1. wurtzite CdSe, +1.5% shear deformation between [112̄0] and [11̄00]: DFT (LDA) average nearest-neighbor distance 2.595 Å, minimum first-shell distance around Cd 2.595 Å, largest Cd–ligand distance in the first coordination shell 2.601 Å
2. InSe, nanosheet, isotropic in-plane strain of +1%: DFT-PBE average nearest-neighbor distance 2.692 Å, thickness between the outermost atoms 5.338 Å, minimum first-shell distance around In 2.692 Å, largest In–ligand distance in the first coordination shell 2.828 Å
3. ordered Ga₀.₅Al₁.₅O₃ [R3], +3% shear deformation between [112̄0] and [11̄00]: DFT-PBEsol average nearest-neighbor distance 1.866 Å, minimum first-shell distance around Ga 1.897 Å, largest Ga–ligand distance in the first coordination shell 2.123 Å
4. ZrSnS₄, nanosheet, isotropic in-plane strain of +1%: DFT-PBEsol average nearest-neighbor distance 2.554 Å, thickness between the outermost atoms 2.893 Å, minimum first-shell distance around Zr 2.550 Å, largest Zr–ligand distance in the first coordination shell 2.614 Å
5. wurtzite GaP [P6₃mc], +1.2% shear deformation between [112̄0] and [0001]: DFT-PBE average nearest-neighbor distance 2.377 Å, minimum first-shell distance around P 2.377 Å, largest P–ligand distance in the first coordination shell 2.392 Å
6. Ag₃Zn₃Sn₂ [Pmm2], +3.38% shear deformation between [010] and [001]: DFT-PBE average nearest-neighbor distance 2.824 Å, minimum first-shell distance around Ag 2.740 Å
7. cubic LaAlO₃, using the YAlO₃ cell parameters: DFT-PBE average nearest-neighbor distance 2.008 Å, ⟨d⟩ from the La site to its 12 NNs 2.622 Å
8. RbCa₄AsO₃ [P6̄m2], +1.6% axial strain along [0001] at fixed cross-section: DFT-PBE average nearest-neighbor distance 2.404 Å, minimum first-shell distance around O 2.189 Å, largest O–ligand distance in the first coordination shell 2.242 Å